First-principles data

DFT-r2SCAN predicts that KCaPdSb (Pnma) has an energy of formation of -0.75 eV per atom. DFT-PBE predicts that tetragonal Ba2MnCu3Sb4 (P-4m2, #115) has an energy of formation of -0.41 eV per atom.